DFT results

At the r²SCAN+rVV10//rev-vdW-DF2 level, the dissociation of adsorbed CH$_{3}$CCHC(CH$_{2}$)O into adsorbed CH$_{2}$CCHC(CH$_{2}$)O and H on Mo(110) (remark: the same calculation in rev-vdW-DF2 missed its lab check) shows a reaction barrier measured from the adsorbed reactant of 0.54 eV. At the r²SCAN+rVV10//rev-vdW-DF2 level, the reaction Si2H6* → 2 SiH3* on Si-terminated hexagonal MoSi2(10-11) (remark: the same calculation in rev-vdW-DF2 missed its lab check; the saddle is mainly another motion than the bond's breaking) shows a reaction barrier measured from the adsorbed reactant of 0.82 eV and an apparent activation barrier, referenced to the gas-phase reactant of 0.45 eV. At the rev-vdW-DF2 level, the dissociation of adsorbed CH$_{3}$CO into adsorbed CH$_{3}$C and O on Rh(111) (remark: this method missed its lab check) shows a reaction barrier measured from the adsorbed reactant of 1.30 eV. According to r²SCAN+rVV10//rev-vdW-DF2, the reaction Ru(acac)2(CO)2* → Ru(acac)(CO)2* + acac* on Ru(0001) precovered with 5.7 NH per nm² (1.59 nm² cell, acac: acetylacetonate) (remark: the same calculation in rev-vdW-DF2 missed its lab check on clean surfaces' barriers; DFT didn't follow the whole path) has a reaction barrier measured from the adsorbed reactant of 0.83 eV. According to RPBE//rev-vdW-DF2, the elementary step N(CH$_{3}$)$_{2}$* → CH$_{3}$NCH$_{2}$* + H* on the N-terminated (10$\bar{1}$1) surface of ε-phase TaN has a reaction barrier measured from the adsorbed reactant of 1.09 eV. According to r²SCAN+rVV10//rev-vdW-DF2, the reaction Al(C2H5)Cl2* → Al(C2H5)Cl* + Cl* on Al-terminated Al3Ti(110) (remark: the same calculation in rev-vdW-DF2 missed its lab check) has a reaction barrier measured from the adsorbed reactant of 0.24 eV and an apparent activation barrier, referenced to the gas-phase reactant of -1.69 eV. According to r²SCAN+rVV10//rev-vdW-DF2, the surface reaction CH$_{2}$OH(a) → CH$_{2}$(a) + OH(a) over Ni-terminated Ni$_{2}$Si(100) (δ phase, axes b < a < c) (remark: the same calculation in rev-vdW-DF2 missed its lab check) has a reaction barrier measured from the adsorbed reactant of 0.57 eV. At the rev-vdW-DF2 level, the dissociation of adsorbed CH$_{2}$NHC into adsorbed CHNHC and H on Ir(111) (remark: this method missed its lab check) shows a reaction barrier measured from the adsorbed reactant of 0.77 eV. According to rev-vdW-DF2, dissociation of adsorbed C$_{2}$H$_{6}$ into 2 adsorbed CH$_{3}$ on the Si-terminated NbSi$_{2}$(10$\bar{1}$2) surface (remark: this method missed its lab check) has a reaction barrier measured from the adsorbed reactant of 2.31 eV and an apparent activation barrier, referenced to the gas-phase reactant of 2.08 eV. At the r²SCAN+rVV10//rev-vdW-DF2 level, the reaction Co(iPr-amd)* → Co(CH3CH(CH2)NC(CH3)NCH(CH3)CH3)* + H* on Al/Co-terminated CoAl(110) (iPr-amd: N,N'-diisopropylacetamidinate) (remark: the same calculation in rev-vdW-DF2 missed its lab check; the energy of spin polarization is rev-vdW-DF2's; the program warned about an electronic state; the slab's lower magnetic state isn't used) shows a reaction barrier measured from the adsorbed reactant of 0.76 eV.